tetragonal CsTlCu2O2 (P-4)
functional: r2SCAN+U
heat of formation: -0.86 eV atom⁻¹

3R-Nb2CS2
functional: r²SCAN
heat of formation: -1.00 eV atom⁻¹

orthorhombic PtAg2H2 (Cmcm)
functional: r2SCAN+rVV10
heat of formation: 0.01 eV atom⁻¹

orthorhombic CaCuO2 (Cmcm)
functional: r2SCAN+U+rVV10
heat of formation: -2.05 eV atom⁻¹

orthorhombic Lu3AsSeS (Imm2)
functional: r2SCAN+rVV10
heat of formation: -1.92 eV atom⁻¹

YAu8Sc7S16 (Pm)
functional: r2SCANh
heat of formation: -1.41 eV atom⁻¹

rhombohedral La6Mg2P3S4 (R-3m)
functional: r2SCAN+rVV10
heat of formation: -1.96 eV atom⁻¹

tetragonal La2O2Se (I4/mmm)
functional: r²SCAN
heat of formation: -3.39 eV atom⁻¹